Calculated properties

At the r²SCAN level, Ca3Zn8Al3 (Immm) shows an interband ε2 at 0.5 eV of 85, an interband ε2 at 0.75 eV of 69, an interband ε2 at 1 eV of 56, an interband ε2 at 1.25 eV of 41, an interband ε2 at 1.5 eV of 33 and an interband ε2 at 2 eV of 23.
At the r²SCAN level, Zr2VCo2 (Immm) shows a V–Co nearest-neighbor distance of 2.28 Å and a Zr–Co nearest-neighbor distance of 2.77 Å.